DFT results

mBJ predicts that trigonal Lu2InGaO6 (#164) has a calculated lowest direct bandgap of 2.830 eV.